Calculated properties

Formula; Symmetry; Method; Result
MgZnSn2O6; R3; PBEsol; "mass per unit volume 6.161 g/cm^3; average distance from each atom to its closest neighbor 2.038 Å; lattice constant a 5.294 Å; c 14.10 Å; average bond length from Sn to its 6 closest atoms 2.089 Å"
BaSrBi5Sb; #123; PBEsol; "mass per unit volume 9.197 g/cm^3; average distance from each atom to its closest neighbor 3.494 Å; lattice constant a 4.941 Å; c 10.29 Å; average bond length from Bi to its 12 closest atoms 3.539 Å; average bond length from Sb to its 12 closest atoms 3.559 Å"
Be3La2As3P; #38; PBE; "mass per unit volume 4.338 g/cm^3; average distance from each atom to its closest neighbor 2.363 Å; lattice constant a 4.257 Å; unit-cell parameter b 7.582 Å; c 13.30 Å; average bond length from P to its 2 closest atoms 2.160 Å"
Sn3PtSe8; #166; PBEsol; "mass per unit volume 6.358 g/cm^3; average distance from each atom to its closest neighbor 2.596 Å; lattice constant a 7.629 Å; c 18.39 Å; average bond length from Se to its 3 closest atoms 2.661 Å"
Cs2Pb2Br5Cl; #139; PBEsol; "mass per unit volume 4.677 g/cm^3; average distance from each atom to its closest neighbor 3.130 Å; lattice constant a 8.309 Å; c 11.47 Å; average bond length from Br to its 2 closest atoms 2.937 Å; average bond length from Cl to its 2 closest atoms 2.802 Å"
PdAu3; #225; PBE; "mass per unit volume 16.70 g/cm^3; average distance from each atom to its closest neighbor 2.824 Å; lattice constant a 6.522 Å; average bond length from Au to its 8 closest atoms 2.824 Å; average bond length from Pd to its 8 closest atoms 2.824 Å"
IrRhPt2O8; #71; PBE; "mass per unit volume 10.19 g/cm^3; average distance from each atom to its closest neighbor 1.989 Å; lattice constant a 6.365 Å; unit-cell parameter b 6.435 Å; c 6.473 Å; average bond length from Rh to its 6 closest atoms 2.007 Å"
Pd4Se4TeS3; #1; PBEsol; "mass per unit volume 6.397 g/cm^3; average distance from each atom to its closest neighbor 2.326 Å; lattice constant a 5.680 Å; unit-cell parameter b 5.797 Å; c 7.615 Å; average bond length from S to its 3 closest atoms 2.314 Å"